compound; symmetry; method; magnetic moment [μB per atom]
YCoAl2; Cmcm; GGA-PBE; 0.00
LiBa2AlSn2; P-4m2; GGA-PBE; 0.00
iron(III) oxyfluoride; Pbca; r²SCAN+U; 0.00
YPtAl; P-62m; r²SCAN; 0.00
FeTiF8; P-1; r²SCAN+U+rVV10; 0.00
Lu2O2IBr; Pmma; HSEsol; 0.00
La4Zr3O12; P1; GGA-PBE; 0.00
NaBaH3; Imma; r²SCAN; 0.00
Li2LuCuCl6; P-31c; r²SCAN; 0.00
NaVN2; P4/nmm; r²SCAN+rVV10; 0.00
LaRhBiSb; P4/nmm; r²SCAN; 0.11
LuBiO2Cl2; P4mm; r²SCAN; 0.00
Na2TcI6; C2/m; r²SCAN+rVV10; 0.00
arsenenic acid; P-1; r²SCAN+rVV10; 0.00
K3In7Cl10; P1; r²SCAN+rVV10; 0.00
Mn2Ni4Al2H; P4mm; r²SCAN; 1.00
AgRhTe4; P2_1/c; r²SCAN; 0.00
body-centered cubic metallic lithium; -; r²SCAN; 0.00
Li2Mn4CdAs4; Pmm2; r²SCAN; 0.00
IrPSe; P213; r²SCAN+rVV10; 0.00
YMnIn; P6_3/mmc; r²SCAN; 0.00
CeIrBe; C2/m; r²SCAN; 0.00
InIBr2; C2/m; HSEsol; 0.00
chlorine oxytrifluoride; P2_1/m; r²SCAN+rVV10; 0.00
CaMg2Ir4Ge2; I4/mmm; r²SCAN; 0.00
SiTeS; I2_12_12_1; r²SCAN; 0.00
Ni3Mn4ThO12; Im-3; r²SCAN; 0.40
Rb3Lu2Br9; P-3m1; r²SCAN+rVV10; 0.00
Fe2Co2H; I4/mmm; r²SCAN; 1.89
Cu2GaTe3; Cc; r²SCAN+rVV10; 0.00
CoPt4SnSe12; C2/m; r²SCAN; 0.00
Cs4NiAu3O; Cm; GGA-PBE; 0.00